Calculated properties

p(2×2)-reconstructed clean Si(100) with buckled dimers, one impact of a neutral 25 eV Cl atom, 0 K slab, normal-incidence trajectory whose line lies 1.79 Å from one Si at the top and 0.84 Å from another Si 1.4 Å under the top; PBEsol on r²SCAN geometries (remark: not checked against measurements; not converged with the k-mesh; one trajectory, not a mean; too near zero to tell its sign); lasting energy change of the relaxed slab holding the Cl and whatever left it, at rest, relative to the untouched slab and the free projectile: -0.88 eV